First-principles data

Nb2V4InSn in P4/mmm, (112) surface
functional: DFT (PBEsol)
work function: 4.60 eV

PdTe2 in Fd-3m
functional: DFT (r2SCAN)
average energy of the filled Pd d states: -4.11 eV

TiMoN2 in P6_3/mmc, (10-11) surface
functional: DFT (r2SCAN)
γ_surf: 1.15 J/m2

BaSn2O5 in P2_12_12_1
functional: DFT (r2SCAN)
computed smallest valence-to-conduction band separation at the same k-point: 2.70 eV

Y2MgSiO6 in P2_1
functional: r2SCAN+U
formation energy per atom: -3.56 eV/atom

Zn3RuO5 in Pnma
functional: DFT (r2SCAN)
computed smallest valence-to-conduction band separation at the same k-point: 0.48 eV

Mn2Co3Ga3 in Fmmm
functional: DFT (r2SCAN)
density: 8.01 g cm⁻³
cohesive energy per atom: 3.81 eV/atom
DOS at the Fermi level: 0.448 per eV per atom

Y2MnTe4 in Fd-3m
functional: r2SCAN+rVV10
magnetic moment: 0.00 μ_B/atom

Mn2Al5 in P4/mbm, double counting: fixed, bands: r2scan, kelvin: 600
functional: r2SCAN+DMFT at 600 K with a fixed double counting, paramagnetic
gap in the paramagnetic DMFT spectral function: 0.0 eV
largest long-time local moment (z component, paramagnetic DMFT): 1.56 Bohr magnetons
largest instantaneous local magnetic moment along one axis from DMFT: 2.37 Bohr magnetons

Nd2MgIrO6 in P2_1/c
functional: DFT (r2SCAN)
density: 8.22 g cm⁻³
energy above the convex hull of competing phases: -10 meV/atom

Cd4AlPTe4 in P2_1
functional: r2SCAN+rVV10
density: 5.44 g cm⁻³
energy above the convex hull of competing phases: 59 meV/atom
cohesive energy per atom: 2.76 eV/atom

Ga2Sb2Se3 in R3m
functional: r2SCAN+D4
modulus of rigidity: 19 GPa
Young's modulus: 48 GPa

Ga4As3N in P-43m
functional: DFT (r2SCAN)
density: 5.54 g cm⁻³
energy above the convex hull of competing phases: 221 meV/atom
cohesive energy per atom: 3.38 eV/atom
DOS at the Fermi level: 0.05 per eV per atom

FeSc2GaO6 in Ibca
functional: r2SCAN+U
formation energy per atom: -2.89 eV/atom

germanium in P2_1
functional: DFT (r2SCAN)
magnetic moment: 0.00 μ_B/atom

Ca2Si3S in R-3m, compare: mixture
functional: DFT (PBEsol)
band gap calculated with the PBEsol functional: 0.00 eV

rhombohedral perovskite lanthanum chromite, (11-20) surface
functional: r2SCAN+U
γ_surf: 1.51 J/m2

Mg2Zr5O12 in P-1
functional: hybrid DFT (HSE06)
computed energy band gap: 5.70 eV

LiMoO2 in Fd-3m
functional: r2SCAN+U
density: 5.48 g cm⁻³
energy above the convex hull of competing phases: 7 meV/atom

Tc2Be17 in R-3m
functional: DFT (r2SCAN)
formation energy per atom: -0.16 eV/atom

CuBe2O3 in P4_2/mmc
functional: r2SCAN+U
maximum magnetic moment on an individual atom: 0.66 Bohr magnetons
saturation magnetization: 0.00 T
energy gain of the FM state over the most stable alternative spin configuration: -3 meV per magnetic atom

Mn2GaSi in P-31m
functional: DFT (r2SCAN)
density: 6.19 g cm⁻³
energy above the convex hull of competing phases: 91 meV/atom
cohesive energy per atom: 3.70 eV/atom
DOS at the Fermi level: 0.39 per eV per atom

La2CuTi2O8 in Pc
functional: hybrid DFT (HSE06)
magnetic moment: 0.00 μ_B/atom

cubic cesium germanium triiodide in Pm-3m, (210) surface
functional: DFT (r2SCAN)
remark: perhaps lowered by a distortion
γ_surf: 0.09 J/m2